Simulation summary

Formula & Symmetry & Method & Hole eff. mass (directional harmonic avg.) [m_e] \\
\hline
Mg2CdSTe2 & C222, No. 21 & GGA-PBEsol & 0.487 \\
Na4PdPtSe4 & Cm & GAM & 1.126 \\